Simulation summary

formula & space group & system & theory & remark & result \\
\hline
amorphous indium gallium zinc oxide with an atomic ratio of In:Ga:Zn = 10:1:1 & - & In atom (bonded to 6 O at 2.09 to 2.44 Å), defect-free, quenched sample 1 & r2SCAN with semicore states & such values missed their lab check, which had only other elements; a learned potential made the glass & ¹¹⁵In C_Q 283 MHz \\
reaction [Cu(H2O)4]⁺ + CHN4⁻ ⇌ [Cu(CHN4)(H2O)2] + 2 H2O in aqueous solution & - & ligand, in any protonation state: tetrazolate & PBE0-D3(BJ)/SMD//B3LYP-D4 with no outer waters & the same calculation in ωB97M-V/SMD missed its lab check; the method's mean absolute error on like measurements is 8.8 log units; a structure keeps a stray imaginary mode & decadic logarithm of the complexation constant at 25 °C 10.1 \\
oxygen interstitial (O_i) in amorphous In-Ga oxide with In:Ga = 3:1 & - & at a site where it rests at charge 0 as a peroxide ion, with O bonded to In at 2.12 Å, In at 2.13 Å, In at 2.63 Å, and O bonded to In at 2.16 Å, In at 2.41 Å, In at 2.54 Å & HSE06 (relaxed in HSE06) & a learned potential made the glass; not checked against measurements, and a related check on crystals missed; one site in one model & effective Hubbard correlation energy U of the defect -0.97 eV \\
gaseous AlCl2(SH) & - & name: dichloro(sulfanyl)aluminium & binary-encounter-Bethe (BEB) theory on Hartree-Fock orbitals with an ωB97M-V threshold & not checked against measurements & total electron ionization (EI) cross-section maximum 12.2 Å²; incident electron energy at maximum ionization cross section 66 eV \\
MgCl2(10-14) surface & - & reaction MgH* + Cl* → Mg vacancy + MgHCl(g) at a top Mg atom (originally bonded to 5 Cl), 1.56 nm² cell & ωB97M-V//r2SCAN+rVV10 & not checked against measurements & desorption energy of the volatile etch product 2.95 eV \\
monoclinic HfO2(001)/amorphous SiO2 stack & - & Hf atom (bonded to 7 O at 2.04 to 2.21 Å; 3.4 Å from the defect's centre; 4.1 Å into the monoclinic HfO2 from the interface) at interstitial H (charge +1; 4.8 Å into the monoclinic HfO2 from the interface) in a stack & HSE06 ΔSCF & atoms' shifts narrowly missed their lab check; one small model of the interface; the frozen core made Hf's shifts 21% too large in test molecules & ΔBE (Hf 4f, same atom, with defect minus without) 0.22 eV \\
CCHC(C)O* → CCC(C)O* + H* on Mo(321) & - & - & rev-vdW-DF2 & not checked against measurements & reaction energy at infinite separation of the adsorbed species 0.05 eV \\
hydroxyl-covered monoclinic ZrO2(-111) with 4.5 bridged OH groups per nm² & - & gain peak (mostly the O-H stretch of OH bonded to two Zr; the higher in wavenumber of 2 such) in the infrared difference spectrum (after less before, reacting groups only, field normal to the surface, 20 cm-1 line width) of the step O-H* + HfCl4 → O-HfCl3* + HCl, 1.3 nm² cell & r2SCAN+rVV10 & not checked against measurements; the product may have lower forms & per-cell gain in infrared absorption intensity, given as that of one equally tall line 1.6 km/mol \\
4H-carborundum & P63mc & point defect Co_C, 4H polytype, quasi-cubic (k) C site, charge +1, Co relaxed off the site, like an interstitial beside a vacancy, no free-carrier scattering, averaged over directions & PBEsol (partly with r2SCAN force constants) + T-matrix and Boltzmann transport & the same calculation in r2SCAN missed its lab check on dopants that give free carriers; the defect's scattering is probably a little low; rough, as it's largely extrapolated to long waves; from a small supercell, whose images affect the defect strongly; rough, as a distortion around the defect is nearly unstable & κ_ph (T = 300 K, n_def = 1 × 10²¹ cm⁻³) 37.4 W/(m K) \\
the gas-phase ion-pair formation e⁻ + AlMe3(C2H4) → AlMe2(C2H4)⁺ + CH3⁻ + e⁻ & - & - & PBE0-D3(BJ)//ωB97X-D3(BJ) & not checked against measurements & thermochemical threshold at 0 K 8.92 eV \\
oxygen interstitial (O_i) in amorphous Ga-Zn oxide with Ga:Zn = 1:2 & - & at a site where it rests at charge 0 as a peroxide ion, with O bonded to Ga at 1.89 Å, Zn at 2.03 Å, and O bonded to Zn at 2.05 Å, Zn at 2.23 Å, Zn at 2.24 Å & HSE06 (relaxed in HSE06) & a learned potential made the glass; not checked against measurements, and a related check on crystals missed; the RPA puts such levels lower in energy; one site in one model & transition level ε(0/2−) measured down from the CBM 1.38 eV \\
cluster of 6 Al atoms on TiN(111) where the next N layer is replaced in full by O & - & unreacted with the surface & r2SCAN+rVV10 & this method missed its lab check; a larger cell may hold a lower, longer shape; an idealized termination; the flat form isn't level & energy of the heaped or upright form less the flat-lying form -0.11 eV \\